DFT results

Within DFT (PBE), cadmium fluoride (CdF2) (P42/mnm, no. 136) (+2.4% biaxial (001) strain at constant perpendicular cell length) is found to have a mean electron mass of 0.43 electron masses. When unstrained CdF2 (Fm-3m) is measured, the electron mass is 0.4 m_e. Within DFT (PBEsol), GeSc2Se2Te2 (I-4m2) (-0.75% biaxial strain in the (001) plane) is found to have a theoretical band gap of 0.00 eV. LaGa6 (Pm-3m, no. 221) was studied in DFT (LDA), where its volume equals 27.4 Å³ per atom. InGa2Al3N6 (P3m1) (-2.4% biaxial strain in the (10-10) plane) was studied in DFT (PBE), where its static permittivity equals 9.9.